{"compound": "pristine Mo(110)", "system": "reaction Mo(CO)6 → Mo(CO)5* + CO* at a full inhibitor layer of acetylacetone (enol) (bound by Hacac → C5H7O2* + ½ H2; 3.3 per nm²), lateral cell area: 1.54 nm²", "method": "optB88-vdW//r2SCAN+rVV10", "remark": "not checked against measurements", "adsorbed-product state energy with respect to the isolated reactants [eV]": 0.42}
{"compound": "Rh₂Si(012) surface", "space_group": "Pnma", "system": "outer planes as cut: Si/Rh/Rh/Rh2 at depths of 0.0/0.2/0.3/0.9 Å, axes: 5.5 × 3.9 × 7.4 Å", "method": "r2SCAN+rVV10//rev-vdW-DF2", "remark": "not checked against measurements", "WF [eV]": 4.8}